First-principles data

orthorhombic LiBi2(010) surface in No. 63, 15.3 Å thin film; rVV10; density of states N(E) averaged over approximately EF ± 0.2 eV 0.441 states/eV per atom
rhombohedral Al2PAs in No. 160; DFT (PBE); mh* (harmonic average over directions) 0.277 mₑ; GH 43.11 GPa; VRH Young's modulus 108.5 GPa; second-order elastic constant C11 140.0 GPa; second-order elastic constant C12 46.29 GPa
SrScB4C4 in P4/m; DFT (PBEsol); density of states N(E) averaged over approximately EF ± 0.4 eV 0.123 states/eV per atom
orthorhombic PtNiSi2(100) surface in No. 31, 10.5 Å thin film; DFT (PBEsol); surface energy γ 1.87 J m-2